Crystal; Symmetry; Method; Longitudinal speed of sound in a polycrystal [km/s]; Transverse speed of sound in a polycrystal [km/s]; Elastic Debye temperature [K]; lab value
trigonal In₃AlGa₂Sb₆; P31m; PBEsol; 3.787; 2.089; 219.0; -
galena (lead(II) sulfide); -; HSE06; 3.678; 2.097; 232.5; longitudinal speed of sound = 3460 m/s, or 3.46 km/s (NaCl type), transverse speed of sound = 1840 m/s, or 1.84 km/s (cubic, 298 K), Debye temperature = 227 K (200 K, calorimetric)
monoclinic Co₂Ni₈Zn; C2/m; r²SCAN; 6.053; 3.243; 488.8; -
Cr3Si-type Mo₃Pt; -; MACE-MPA-0 (machine-learned potential); 5.637; 2.424; 325.4; -
monoclinic Sc₃AlSe₄Te₂; C2; r²SCAN; 4.314; 2.485; 275.9; -
monoclinic MnPd₁₀; C2/m; PBEsol; 4.874; 2.302; 316.6; -
orthorhombic LaYCu₄Si₄; Cmmm; HSE06; 6.021; 3.620; 468.6; -
Sb4SiSe4S4; Imm2; PBEsol; 3.165; 1.187; 134.0; -
cubic Rb₂ZrBr₆; Fm3̄m; PBEsol; 2.289; 1.269; 130.9; -
rocksalt hafnium mononitride; -; MACE-MPA-0 (machine-learned potential); 5.757; 3.061; 449.2; Debye temperature = 291 K (NaCl type, 298 K, diffraction, X-ray Debye-Waller factors)
CaLaZnIn; F-43m; PET-OMAD-S (machine-learned potential); 3.599; 1.891; 210.9; -
trigonal Ru₂CoAg; P3m1; r²SCAN; 5.236; 2.648; 367.6; -
NbCoPb; F-43m; HSE06; 4.832; 2.531; 322.7; -
cubic Be₃ZnTe₄; P4̄3m; PET-MAD-S 1.6 (machine-learned potential); 4.361; 2.571; 293.6; -
tetragonal ScCoPt₂; P4/mmm; PBEsol; 4.894; 2.675; 364.0; -
Fr3Y2LuS6; C2/m; PBEsol; 3.748; 2.169; 235.3; -
rhombohedral Lu₈O₈H₇F; R3m; PBEsol; 4.795; 2.598; 381.1; -
CaAuAgIn; F-43m; PET-OMAD-S (machine-learned potential); 3.230; 1.504; 184.2; -
orthorhombic SrCa₅HfO₈; Immm; PBEsol; 6.650; 3.937; 529.9; -
cubic Sc₆In₂O; Fm3̄m; SevenNet-l3i5 (machine-learned potential); 5.005; 2.677; 326.7; -
cubic KTO; -; vdW-DF-cx; 7.323; 4.309; 608.0; Debye temperature = 594 K (cubic perovskite, from elastic constants, low-temperature limit)
rhombohedral PtPdNi₂; R3m; PBEsol; 5.067; 2.551; 363.2; -
cubic RhAsTe; P2₁3; HSE06; 5.441; 3.224; 395.1; -
orthorhombic Ba₆ZnHg₂In₃; Immm; PBEsol; 2.735; 1.584; 159.9; -